InAl3N3P (Pm, monoclinic) | SevenNet-l3i5 (machine-learned potential) | volume: 13.8 Å³ per atom
TiSn2 (Fddd, orthorhombic) | optPBE-vdW | volume: 21.7 Å³ per atom
Ti2Nb3N5 (P-6m2) | DFT-HSE06 (remark: doubtful: it includes the strain energy of another functional's geometry) | formation energy: -1.39 eV per atom
SnSe2 (stannic selenide) (P6_3/mmc, hexagonal) | DFT (LDA) (remark: doubtful: it includes the strain energy of another functional's geometry) | energy relative to the octahedral (1T) structure: 194.0 meV/atom